BHf4Mo2N (No. 164), at 16 GPa / revTPSS / DOS within ~0.2 eV of EF: 0.779 states/eV per atom
2H-Ag / AM05 / DOS within ~0.2 eV of EF: 0.294 states/eV per atom
HfN3VZr (No. 156), (0001) plane strained biaxially by -0.8% / PBEsol (remark: doubtful) / DOS within ~0.2 eV of EF: 0.484 states/eV per atom / strain energy: 1.876 meV per atom / mean biaxial stress (tension positive): -3.637 GPa
CdB2CGe (Pmn21) / PBE / DOS within ~0.2 eV of EF: 0.187 states/eV per atom
AlCo2CuO4 (No. 12), (001) plane strained biaxially by -0.75% / PBEsol / DOS within ~0.2 eV of EF: 0.332 states/eV per atom / strain energy: 1.393 meV per atom / mean biaxial stress (tension positive): -2.797 GPa
Ge2Si5Sn (No. 156), at 2 GPa / GFN1-xTB (tight binding) / DOS within ~0.2 eV of EF: 0.112 states/eV per atom
CdGeLi2 (No. 225) / r2SCAN / DOS within ~0.2 eV of EF: 0.323 states/eV per atom
C40 NbSi2 (P6222) / r2SCAN / DOS within ~0.2 eV of EF: 0.337 states/eV per atom
NiPd2RuSi4 (No. 6), -2.4% [100] uniaxial strain / LDA (VWN) / DOS within ~0.2 eV of EF: 0.313 states/eV per atom
NbRu2Ti (No. 51), under biaxial strain of +2% in the (001) plane, other dimensions fixed / PBE / DOS within ~0.2 eV of EF: 0.729 states/eV per atom / strain energy: 17.37 meV per atom / mean biaxial stress (tension positive): 9.300 GPa
Ni3Sn (Pmmn) / PBE (remark: doubtful) / DOS within ~0.2 eV of EF: 0.680 states/eV per atom
Ag2LuO4Ru (No. 12) / PBE / DOS within ~0.2 eV of EF: 0.425 states/eV per atom / degree of spin polarisation around EF: -88.14 % / maximum spin magnetic moment on a single atom: 0.760 μ_B
CGe2Si2 (No. 160), at 1 GPa / PBE / DOS within ~0.2 eV of EF: 0.144 states/eV per atom
ZrB2 (P6/mmm), on the lattice of TaB2 / PBEsol / DOS within ~0.2 eV of EF: 0.099 states/eV per atom
AuInAsBr (P3m1), on the lattice of AuInAsI / rSCAN / DOS within ~0.2 eV of EF: 0.536 states/eV per atom / Fermi velocity averaged over the Fermi surface: 3.220 10⁵ m/s
delta-NW, under biaxial strain of -1.5% in the (11-20) plane, other dimensions fixed / PBE / DOS within ~0.2 eV of EF: 0.474 states/eV per atom / Fermi velocity averaged over the Fermi surface: 7.444 10⁵ m/s / strain energy: 14.52 meV per atom / mean biaxial stress (tension positive): -15.24 GPa